Calculated properties

Q: What does GGA-PBEsol give for Mg2LiCuV2O8 (space group No. 38)?
A: The ΔE_f is -2.34 eV/atom.

Task: estimate the MS1 result for Ca4GeS5 (space group No. 79) (remark: doubtful: the cell isn't fully relaxed).
Answer: hole effective mass (harmonic mean over directions) 0.772 m0